## InGaZnO4 in a low-density amorphous state at 5.24 g/cm³, In atom (bonded to 5 O; 2.59 Å from the defect) at interstitial H (charge -1; as a hydroxyl; nearest metals Zn at 2.5 Å, In at 2.5 Å, In at 2.6 Å, Zn at 2.6 Å and In at 3.6 Å)
r2SCAN results
remark: such values missed their lab check, which had only other elements; a learned potential made the glass; metals trap two of the electrons, and in HSE06 such forms are almost never as stable as charge +1; includes a lasting rearrangement of the glass
C_Q(¹¹⁵In): 183 MHz
quadrupole asymmetry parameter η: 0.42